VCoNaSiO6 [C2] by r2SCAN+U → computed bandgap energy 2.14 eV
Rb4I3Br [R-3m] by r2SCAN+rVV10 → E_form -1.77 eV atom⁻¹